First-principles data

transition-state theory on ωB97M-V//r2SCAN+rVV10 predicts that the reaction O-H* + RuCp2 → O-Ru(C5H5)* + CpH (RuCp2 = bis(cyclopentadienyl)ruthenium) at a full inhibitor layer of acetic acid (bound by AcOH + OH* → C2H3O2* + H2O; 3.4 per nm²) on a-SiO2 slab with 4.1 surface OH per nm² (1.45 nm² periodic slab, gas held at 10 Pa) (remark: not checked against measurements; an unconfirmed saddle; one patch of a glass that a learned potential made; the separated products may be too high; the slab has a lower form; with estimated vibrations) has a log10 of the net rate per site in s⁻¹ at 150 °C, for this reaction in the absence of competing ones of -34.3, a log10 of the net rate per site in s⁻¹ at 250 °C, for this reaction in the absence of competing ones of -27.9 and a log10 of the net rate per site in s⁻¹ at 350 °C, for this reaction in the absence of competing ones of -23.5.